Computed values

| crystal | system | functional | remark | result |
|---|---|---|---|---|
| hexagonal La2O3 | oxygen vacancy, charge -1, spin 1/2, on the O site with 6 La at a mean 2.73 Å, about C3v symmetry, nucleus: La with 7 O at 2.37 to 2.82 Å, with the most spin, mean of 3 alike | r2SCAN on HSE06 geometries | hardly checked against measurements for such a metal; this charge is never the stable one; the defect's images may have set the spin's place; the orbital term is left out, and may be large; the isotropic part lacks core polarization | ¹³⁹La Fermi contact hyperfine coupling -2.22 MHz; axial component T of the ¹³⁹La A-tensor (A∥ = a_iso + 2T) 4.40 MHz |
| gaseous ClO | name: chlorine monoxide | CCSD(T)//ωB97X-D3(BJ) | - | first adiabatic ionization energy 10.80 eV; AEA 2.26 eV |